- Ca6AuSb2 (P-62m), (10-10) surface, 21.3 Å film: DFT (PBEsol) specific surface energy 0.61 J/m²
- La5Ga4Al (P4/mmm), (101) surface, 10.9 Å film: DFT (PBEsol) specific surface energy 1.18 J/m²
- Fe2Co3 (R-3m), (0001) surface, 4.0 Å film: SevenNet-l3i5 (machine-learned potential) specific surface energy 2.32 J/m²
- BaRuIrGe$_{2}$ (No. 119), (100) surface, film thickness 17.1 Å: HISS (remark: doubtful: it includes the strain energy of another functional's geometry) specific surface energy 1.54 J/m²
- BaCa$_{3}$Pd (No. 194), (10$\bar{1}$0) surface, film thickness 14.1 Å: hybrid DFT (HSE06) (remark: doubtful: it includes the strain energy of another functional's geometry) specific surface energy 0.36 J/m²
- LuSeO$_{3}$Cl (No. 62), (010) surface, film thickness 6.8 Å: hybrid DFT (HSE06) specific surface energy 0.37 J/m²
- NbRu3Ni2Al4 (Amm2), (010) surface, 4.2 Å film: hybrid DFT (HSE06) (remark: doubtful: it includes the strain energy of another functional's geometry) specific surface energy 2.33 J/m²
- CsIF (No. 139), (110) surface, film thickness 12.3 Å: DFT (PBEsol) specific surface energy 0.07 J/m²
- Sc$_{3}$SeS$_{2}$ (No. 71), (100) surface, film thickness 7.4 Å: HSE12s (remark: doubtful: it includes the strain energy of another functional's geometry) specific surface energy 0.97 J/m²
- TaAu2Cu (P4/mmm), (110) surface, 6.2 Å film: BLYP (remark: doubtful: it includes the strain energy of another functional's geometry) specific surface energy 1.21 J/m²
- PtNiCu$_{3}$ (No. 44), (110) surface, film thickness 8.4 Å: SevenNet-0 (machine-learned potential) specific surface energy 1.36 J/m²
- Ba$_{3}$Sr$_{3}$Ca (No. 176), (0001) surface, film thickness 13.7 Å: PET-OMat-S (machine-learned potential) specific surface energy 0.23 J/m²
- La$_{6}$C$_{2}$N (No. 12), (010) surface, film thickness 3.6 Å: PET-OMAD-S (machine-learned potential) specific surface energy 0.66 J/m²
- TiCu$_{3}$Al$_{2}$ (No. 194), (10$\bar{1}$0) surface, film thickness 3.5 Å: DFT (r2SCAN) specific surface energy 1.92 J/m²
- ordered Cd$_{0.5}$Zn$_{0.5}$Se (No. 160), (11$\bar{2}$0) surface, film thickness 10.3 Å: DFT (r2SCAN) specific surface energy 0.33 J/m²
- In$_{3}$NP$_{2}$ (No. 36), (110) surface, film thickness 7.7 Å: vdW-DF-C09 (remark: doubtful: it includes the strain energy of another functional's geometry) specific surface energy 0.78 J/m²